Computed values

## Sn4CuAu2Co [P3m1, trigonal], neutral Au vacancy (next to 1 Au, 1 Cu and 6 Sn), 32-atom supercell
DFT (PBEsol) results
electronic DOS in a window of about ±0.4 eV centered on the Fermi energy: 0.525 states/eV per atom

## WTaSi4 [C2/m, monoclinic], neutral Si vacancy (next to 5 Si, 2 Ta and 3 W), 36-atom supercell
HSE06 hybrid DFT results
electronic DOS in a window of about ±0.4 eV centered on the Fermi energy: 0.258 states/eV per atom

## Y6PAs5 [C2/m], neutral As vacancy (site 1 of 3), 36-atom cell
r2SCAN meta-GGA results
electronic DOS in a window of about ±0.4 eV centered on the Fermi energy: 0.180 states/eV per atom

## Sc4PS2 [Cmcm, orthorhombic]
vdW-DF2 results
electronic DOS in a window of about ±0.4 eV centered on the Fermi energy: 0.645 states/eV per atom

## β-Ta2N, Li substitutional on Ta, 1 out of 18
WC results
electronic DOS in a window of about ±0.4 eV centered on the Fermi energy: 0.326 states/eV per atom

## AgPt3 [P-6m2, hexagonal], neutral Pt vacancy (next to 3 Ag and 9 Pt), 36-atom supercell
r2SCAN meta-GGA results
electronic DOS in a window of about ±0.4 eV centered on the Fermi energy: 1.043 states/eV per atom

## GaRh3La2Si4 [P-4m2, tetragonal], neutral Si vacancy (site 2 of 3), 30-atom supercell
r2SCAN+SOC results
electronic DOS in a window of about ±0.4 eV centered on the Fermi energy: 0.532 states/eV per atom

## V3Zr4N7 [R3m, rhombohedral]
r2SCAN meta-GGA results
electronic DOS in a window of about ±0.4 eV centered on the Fermi energy: 0.541 states/eV per atom